At the DFT (PBE) level, Pt3W (No. 139) shows a density of states within about 0.2 eV of the Fermi level of 0.716 states/eV per atom and a mean Fermi velocity of 4.115 10⁵ m/s.
According to GFN1-xTB (tight binding), Ge3C (No. 160) (at 8 GPa) has a density of states at the Fermi level of 0.120 states/eV per atom.
According to GFN1-xTB (tight binding), TiO2 (No. 62) (-1.5% biaxial strain in the (001) plane) (remark: doubtful: it relaxed to a cell whose proportions differ from the given one's by over 8%) has a mean electron mass of 2.04 electron masses. Experimentally, unstrained TiO2 (anatase, I41/amd) has an electron mass of 1 m_e (single crystal).
At the r2SCAN meta-GGA level, Sn3Pd12Sb (No. 25) (on the lattice of Cu12Sn3Sb) shows a mean distance to the nearest neighbour of 2.644 Å and a mean distance from the Pd site to its 12 nearest neighbours of 2.719 Å.
According to DFT (PBE), GaZnS2Cl (No. 10) has a mean distance from the Zn site to its 6 nearest neighbours of 2.585 Å.
According to PBE+D3(BJ), Sn4SSe6Te (No. 6) has a mean distance from the Sn site to its 6 nearest neighbours of 2.745 Å.
At the DFT-LDA level, TaNbSb2 (Imm2) (remark: without LO-TO splitting) shows a top optical phonon of 245 cm⁻¹.
At the DFT (PBE) level, AlYSc3N5 (No. 160) shows an elastic constant C44 of 127.6 GPa, a Poisson's ratio (Hill average) of 0.228, a longitudinal speed of sound in a polycrystal of 8.876 km/s, a transverse speed of sound in a polycrystal of 5.267 km/s and an elastic Debye temperature of 768.9 K.